formula; system; method; remark; reacting Si-C distance at the transition state [Å]; reacting Mo-O distance at the transition state [Å]; reacting Si-O distance at the transition state [Å]; reacting Mo-C distance at the transition state (shortest of 5) [Å]; reacting Mo-C distance at the transition state (longest of 5) [Å]
amorphous SiO2 with 4.1 OH per nm²; "reaction O-[C3H9Si]* + Mo(MeCp)(CO)2(NO) → O-Mo(CO)2(NO)* + [C3H9Si]MeCp (Mo(MeCp)(CO)2(NO) = dicarbonyl(methylcyclopentadienyl)(nitrosyl)molybdenum) at a full inhibitor layer of (dimethylamino)trimethylsilane (bound by SiMe3(NMe2) + H* → SiC3H9* + C2H7N; 2.8 per nm²), less one molecule per cell,, 1.45 nm² cell"; r2SCAN+rVV10; "an unconfirmed saddle; one patch of a glass that a learned potential made; the slab has a lower form"; 2.27; 2.51; 1.90; 2.41; 2.62